First-principles data

Within one-shot HSE06 on r2SCAN+rVV10 orbitals and geometries, a freestanding (11-20)-oriented α-Al2O3 (corundum structure, R-3c) film 6 cation layers thick (indexing cell: 4.8 × 4.8 × 13.0 Å, adsorbate: O (as peroxide), coverage per face: 1 O per 36 Å² cell) (remark: not checked against measurements; the k-mesh can miss a band edge) is found to have a χ (bulk CBM, two-surface average) of 1.65 eV.
a freestanding (110)-oriented rutile SnO2 (P42/mnm) film 3 cation layers thick (nothing adsorbed on either face) was studied in one-shot HSE06 on r2SCAN+rVV10 orbitals and geometries (remark: not checked against measurements; a one-shot gap may be too wide; the k-mesh can miss a band edge), where its χ (bulk CBM, two-surface average) equals 6.19 eV.
Within r2SCAN+rVV10, a slab model of the monoclinic Hf0.5Zr0.5O2 (-111) surface (P21/c, free-standing, 5 cation layers) (interleaved Hf and Zr planes, top and bottom surfaces each with 6 H2O adsorbed per 44 Å² cell) (remark: not checked against measurements; some molecules are loosely bound and turn easily; sensitive to the arrangement of H; the k-mesh can miss a band edge) is found to have an electron affinity (E_vac − bulk EC), higher-E_vac face of 1.34 eV and a bulk-referenced electron affinity (lower-vacuum-level side) of 1.30 eV.
a freestanding ZrO2 membrane with (112) faces and 10 cation layers, derived from the tetragonal P42/nmc polymorph (orientation given in the axes of a 3.6 × 3.6 × 5.2 Å cell, both faces clean) was studied in r2SCAN+rVV10 (remark: not checked against measurements; the k-mesh can miss a band edge), where its χ (bulk CBM, two-surface average) equals 2.46 eV.
a substrate-free HfO2 film 8 cation layers thick, cut parallel to the (011) plane of the antipolar Pbca crystal (indexed in a 10.0 × 5.2 × 5.0 Å basis, double-sided H2O adsorption, 3 per side per 72 Å² cell) was studied in r2SCAN+rVV10 (remark: not checked against measurements; sensitive to the arrangement of H; the k-mesh can miss a band edge), where its χ (bulk CBM, two-surface average) equals 2.08 eV.
Within one-shot HSE06 on r2SCAN+rVV10 orbitals and geometries, anatase TiO2 (101) (bulk I41/amd, free-standing slab, 4 cation layers) (2×1 supercell, 1 H2O adsorbed on each surface per 39 Å² cell) (remark: not checked against measurements; sensitive to the arrangement of H; one-shot gaps come out too wide in this compound; the k-mesh can miss a band edge) is found to have a χ (bulk CBM, two-surface average) of 3.83 eV.
a freestanding (11-20)-oriented α-Ga2O3 (corundum structure, R-3c) film 6 cation layers thick (indexed in a 5.0 × 5.0 × 13.4 Å basis, double-sided HF adsorption, 2 per side per 39 Å² cell) was studied in one-shot HSE06 on r2SCAN+rVV10 orbitals and geometries (remark: not checked against measurements; sensitive to the arrangement of H; the k-mesh can miss a band edge), where its χ (bulk CBM, two-surface average) equals 4.38 eV.
a free-standing (11-20) film of 10 cation layers cut from wurtzite (P63mc) ZnO (with 1 NH3 taken up on each face per 29 Å² cell) was studied in r2SCAN+rVV10 (remark: not checked against measurements; sensitive to the arrangement of H; the k-mesh can miss a band edge), where its χ (bulk CBM, two-surface average) equals 3.13 eV.